Calculated properties

formula & symmetry & case & method & DFT-LDA atomic volume [Å^3/atom] & LDA formation energy [eV/atom] \\
\hline
gamma-tin nitride & - & compare: elements & LDA & 12.90 & -0.081 \\
La2Rh2Au & Cmmm & compare: elements & LDA & 21.51 & -0.695 \\